## Al₆O (No. 166), nitrogen atom occupying an oxygen lattice site (NO), 1 out of 4
LDA results
remark: doubtful: it includes the strain energy of another functional's geometry
substitution energy: 3.39 eV

## AsGaInSb (No. 156), phosphorus atom occupying an arsenic lattice site (PAs), 1 out of 9
PET-OMAD-S (machine-learned potential) results
substitution energy: 0.12 eV

## ordered Ge₀.₅Si₀.₅O₂ (No. 65), chlorine atom occupying an oxygen lattice site (ClO) (next to 1 Ge and 2 Si), 1 out of 16
r2SCAN results
remark: doubtful: it includes the strain energy of another functional's geometry
substitution energy: 6.68 eV

## Ba₂O₆TiZr (No. 225), niobium atom occupying a titanium lattice site (NbTi), 1 out of 4
AM05 results
remark: doubtful: it includes the strain energy of another functional's geometry
substitution energy: 1.65 eV

## AuCu₃Sn₄ (No. 12), cadmium atom occupying a gold lattice site (CdAu), 1 out of 4
LDA results
remark: doubtful: it includes the strain energy of another functional's geometry
substitution energy: 0.88 eV

## NbSe₂Te₂W (No. 187), phosphorus atom occupying a selenium lattice site (PSe), 1 out of 8
LDA results
remark: doubtful: it includes the strain energy of another functional's geometry
substitution energy: 0.84 eV

## GeO₃Ti, aluminum atom occupying a germanium lattice site (AlGe) in a sheet, 1 out of 6
LDA results
remark: doubtful: it includes the strain energy of another functional's geometry
substitution energy: -2.21 eV

## ZrBeSi (P63/mmc), Al substituting for Si, 1 in 8
PET-OMat-S (machine-learned potential) results
substitution energy: 1.22 eV

## Al₂NP (No. 21), oxygen atom occupying a phosphorus lattice site (OP), biaxially strained by +0.8% in the ordered crystal's own (110) plane, 1 out of 8
PBE+D3(BJ) results
remark: doubtful: it includes the strain energy of another functional's geometry
substitution energy: -3.54 eV

## CHf₄N₃ (No. 166), boron atom occupying a nitrogen lattice site (BN) (site 1 of 2), 1 out of 12
r2SCAN results
substitution energy: 2.33 eV

## Mg2SnSiN4 (C2), Al substituting for Sn, 1 in 4
PBEsol+D3(BJ) results
remark: doubtful: it includes the strain energy of another functional's geometry
substitution energy: -1.05 eV

## HgSeTeZn (No. 156), bromine atom occupying a tellurium lattice site (BrTe), 1 out of 9
r²SCAN+rVV10 results
remark: doubtful: it includes the strain energy of another functional's geometry
substitution energy: -0.38 eV

## ordered Sn₀.₂Si₀.₈C (No. 156), bismuth atom occupying a tin lattice site (BiSn), 1 out of 4
r2SCAN results
substitution energy: 3.12 eV

## fluorite-type titanium(II) hydride, fluorine atom occupying a hydrogen lattice site (FH), 1 out of 16
r²SCAN+rVV10 results
remark: doubtful: it includes the strain energy of another functional's geometry
substitution energy: -2.42 eV

## AlN₂Y (No. 166), mercury atom occupying an yttrium lattice site (HgY), 1 out of 7
SCAN results
remark: doubtful: it includes the strain energy of another functional's geometry
substitution energy: 6.51 eV

## alpha-GeTe (R3m), Sb substituting for Te, 1 in 16
PBEsol results
substitution energy: 0.63 eV